Simulation summary

[LDA] trigonal CoAuCuSn₃(10-10) surface [P-3m1], 10.6 Å thick layer: electron work function = 4.54 eV
[HSE06] rhombohedral SrAg₂Zn(11-20) surface [R3m], 6.8 Å thick layer (remark: doubtful: the cells may differ in a second way, such as a distortion that only some of them made, so their differences needn't come from the stated change): electron work function = 2.92 eV
[PBEsol] Cs2TeI4 [I4/mmm], (101) surface, 19.3 Å film: γ_surf = 0.06 J/m2
[r²SCAN] trigonal silver fulminate (AgNCO) [R-3], Ge substituting for C, 1 in 6: calculated maximum bandgap in the neighbourhood of the Fermi energy = 1.696 eV, calculated HOMO-LUMO gap = 1.696 eV
[r²SCAN] orthorhombic CuBSe₂(010) surface [Pna2₁], 11.0 Å thick layer: ionization potential (IP) = 5.13 eV
[PBEsol] hexagonal MnCo₃ [P-6m2] (remark: doubtful): ΔHf = 0.01 eV atom⁻¹
[LDA] orthorhombic LiSnBr₃ [Cmc2₁], two-dimensional (2D) nanosheet, layer number N = 1: E_vac − E_CBM = 4.01 eV
[LDA] monoclinic Pt₂Ni₃CuAl₆ [Cm], substitutional Ga impurity at the Pt site (next to 8 Al, 1 Cu, 4 Ni and 1 Pt), 1/6 substitution: density of electronic states g(E) within roughly 0.4 eV on either side of the Fermi level = 0.281 states/eV per atom
[LDA] Ag3CuAl2 [P4mm], (110) surface, 8.6 Å film: electron work function = 4.64 eV
[RS-DDH] monoclinic CaB₂N₄H₁₆ [C2/m], neutral N interstitial, supercell of 69 atoms: calculated maximum bandgap in the neighbourhood of the Fermi energy = 4.550 eV, calculated HOMO-LUMO gap = 3.725 eV, cell spin magnetic moment = 1 μ_B, largest single-site spin moment (m_max) = 0.096 μ_B
[r²SCAN] trigonal TiAg₂F₈ [P-3m1]: ΔHf = -2.31 eV atom⁻¹
[r²SCAN] orthorhombic Ba₈Cu₃Au₃Zn₂ [Fmm2]: volume = 34.0 Å^3/atom